Computed values

[RPBE//rev-vdW-DF2] CO2* → CO* + O* on Ru(0001) precovered with 9.8 O/nm², supercell area of 1.02 nm²: activation barrier from the adsorbed reactant = 1.42 eV, reverse activation barrier from the separately adsorbed products = 1.27 eV, energy of the transition state relative to the gas-phase reactant = 1.49 eV
[HSE06 (relaxed in HSE06)] oxygen vacancy (V_O) in amorphous indium gallium zinc oxide with In:Ga:Zn = 1:1:2, averaged across samples, EF at the CBM, relative to half the O2 energy (remark: a learned potential made the glass; not checked against measurements): lowest formation energy plus long-range migration barrier (charge +2) = 3.79 eV
[r²SCAN] Sc vacancy on Al-terminated L12 Al3Sc(210), bulk-truncated surface, most stable termination (remark: not checked against measurements; its lowest form is Al vacancy plus Sc vacancy plus Al adatom; a lower form of the defect may exist; this ideal face wouldn't be stable in equilibrium): effective formation energy (against the bulk, stoichiometric crystal at 300 °C) = 0.62 eV
[r²SCAN] hcp Ru(0001) / 7 atomic planes of hcp Ti(0001) / hcp Ru(0001) junction, bottom layer first, near-coincidence cell with 16, 13 and 16 surface unit cells, strain no more than 1.5%, twist angles between neighbouring crystals' close-packed directions θ1 = 14°, θ2 = 14° (remark: this method missed its lab check; an idealized interface): work of adhesion (between the Ti and the upper Ru) = 5.03 J/m²